Simulation summary

Formula, Symmetry, Theory, Result
HfCo4Ge3, "I4/mmm, no. 139", PET-OMat-S (machine-learned potential), polycrystalline shear modulus in the Voigt-Reuss-Hill approximation 45.81 GPa; E_VRH 125.7 GPa; elastic stiffness constant C11 212.2 GPa; elastic stiffness constant C12 115.6 GPa; elastic stiffness constant C13 150.3 GPa; elastic stiffness constant C33 234.1 GPa
CaZr4N5, "I4/m, no. 87", PET-OMat-S (machine-learned potential), minimum optical phonon frequency ω_min at the Γ point (imaginary modes negative) 149.0 1/cm